DFT results

SevenNet-0 (machine-learned potential) predicts that Ti2SnZrBa4O12 (Pmm2, #25) has a cell volume per atom of 14.4 Å^3/atom.
PET-MAD-S 1.6 (machine-learned potential) gives In4CuMgS8 (F-43m, #216) a cell volume per atom of 21.7 Å^3/atom.